{"formula": "otherwise clean germanium (001)-(2×1) surface", "case": "reaction CH3* + H* → CH4(g) (recombinative desorption) at facing atoms of two dimer rows (Ge-CH3 and Ge-H), periodic surface cell, 2.56 nm²", "xc": "transition-state theory on r2SCAN+rVV10", "remark": "this method missed its lab check on barriers", "decadic logarithm of the kinetic constant for passing over the barrier, k in s⁻¹, at 300 °C": -4.0, "decadic logarithm of the kinetic constant for passing over the barrier, k in s⁻¹, at 400 °C": -1.5, "decadic logarithm of the kinetic constant for passing over the barrier, k in s⁻¹, at 500 °C": 0.4}
{"formula": "(101)-oriented alpha-cristobalite SiO2 with a silanol number of 4.9 OH/nm2 (all single silanols)", "case": "reaction OH* + AcOH → OAc* + H2O (surface group's replacement), slab area 1.63 nm² per cell", "xc": "transition-state theory on HSE06-D3(BJ)//r2SCAN+rVV10 with a CCSD(T) cluster correction", "remark": "not checked against measurements", "log10 k for the surface reaction of the adsorbed reactant (k in s⁻¹, 300 °C)": 1.3, "log10 k for the surface reaction of the adsorbed reactant (k in s⁻¹, 400 °C)": 2.9}
{"formula": "otherwise clean silicon (001)-(2×1) surface", "case": "reaction F* + H* → HF(g) (recombinative desorption) at facing atoms of two dimer rows (Si-F and Si-H), periodic surface cell, 2.36 nm²", "xc": "transition-state theory on rev-vdW-DF2//r2SCAN+rVV10", "remark": "r2SCAN+rVV10 missed its lab check on barriers; a state with two lone dangling bonds may have a lower, spin-polarized form", "decadic logarithm of the kinetic constant for passing over the barrier, k in s⁻¹, at 400 °C": -4.6, "decadic logarithm of the kinetic constant for passing over the barrier, k in s⁻¹, at 600 °C": -0.4, "decadic logarithm of the kinetic constant for passing over the barrier, k in s⁻¹, at 800 °C": 2.2, "decadic logarithm of the kinetic constant for passing over the barrier, k in s⁻¹, at 1000 °C": 4.1}
{"formula": "(0001)-oriented β-Si3N4 covered by OH and NH species at respective areal densities of 6.0 and 6.0 per nm²", "case": "etch step (*N)2(*NH)Si(OH) + H2O(g) + H2O(g) → (*N)2Si(OH)2···*NH2 + H2O(g) (H2O adding across the Si-N back bond (to *NH), with a second H2O as the proton's relay), supercell cross-section 1.50 nm²", "xc": "transition-state theory on RPBE//r2SCAN+rVV10", "remark": "r2SCAN+rVV10 missed its lab check on barriers; a higher saddle may lie on the way; the surface is metastable, as it has a lower form", "log₁₀ of the surface reaction rate constant k (s⁻¹) from the adsorbed state at 25 °C": -39.7, "log₁₀ of the surface reaction rate constant k (s⁻¹) from the adsorbed state at 250 °C": -17.7, "log₁₀ of the surface reaction rate constant k (s⁻¹) from the adsorbed state at 600 °C": -6.1}
{"formula": "unpassivated Rh(111) surface", "case": "reaction WCl4* → WCl3* + Cl* (further dissociation; following WCl5 → WCl4* + Cl*; the grafted W is bonded to four Rh of the surface), periodic surface cell, 0.99 nm²", "xc": "transition-state theory on r2SCAN+rVV10", "remark": "not checked against measurements; r2SCAN+rVV10's magnetism here may be an artefact", "decadic logarithm of the kinetic constant for passing over the barrier, k in s⁻¹, at 100 °C": 10.2, "decadic logarithm of the kinetic constant for passing over the barrier, k in s⁻¹, at 200 °C": 10.7, "decadic logarithm of the kinetic constant for passing over the barrier, k in s⁻¹, at 300 °C": 11.1, "decadic logarithm of the kinetic constant for passing over the barrier, k in s⁻¹, at 400 °C": 11.3}
{"formula": "hydroxylated α-Al2O3(0001) surface bearing 15.3 bridging OH per nm²", "case": "reaction O-H* + SiH3Cl → O-SiH3* + HCl (first ligand exchange), slab area 1.37 nm² per cell", "xc": "transition-state theory on HSE06-D3(BJ)//r2SCAN+rVV10", "remark": "r2SCAN+rVV10 missed its lab check on barriers", "log10 k for the surface reaction of the adsorbed reactant (k in s⁻¹, 300 °C)": 6.1, "log10 k for the surface reaction of the adsorbed reactant (k in s⁻¹, 400 °C)": 7.0}
{"formula": "clean (110)-oriented GaAs surface", "case": "reaction PH2C(CH3)3(g) → PHC(CH3)3* + H* (dissociative adsorption; PHC(CH3)3 goes to the Ga atom and H to the As atom) at two bonded surface atoms (bare Ga and bare As), periodic surface cell, 1.35 nm²", "xc": "transition-state theory on HSE06-D3(BJ)//r2SCAN+rVV10", "remark": "r2SCAN+rVV10 missed its lab check on barriers", "log10 k (s⁻¹) for barrier crossing from the adsorbed state, 400 °C": 2.2, "log10 k (s⁻¹) for barrier crossing from the adsorbed state, 550 °C": 4.2, "log10 k (s⁻¹) for barrier crossing from the adsorbed state, 700 °C": 5.5}
{"formula": "otherwise uncovered (110) surface of GaSb", "case": "reaction PH2* + H* → PH* + H2(g) (elimination from an adsorbed fragment; the group's H leaves with the other site's H) at two bonded surface atoms (Ga-PH2 and Sb-H), periodic surface cell, 1.58 nm²", "xc": "transition-state theory on r2SCAN+rVV10", "remark": "not checked against measurements; a higher saddle may lie on the way", "decadic logarithm of the kinetic constant for passing over the barrier, k in s⁻¹, at 400 °C": 4.0, "decadic logarithm of the kinetic constant for passing over the barrier, k in s⁻¹, at 550 °C": 5.8, "decadic logarithm of the kinetic constant for passing over the barrier, k in s⁻¹, at 700 °C": 7.1}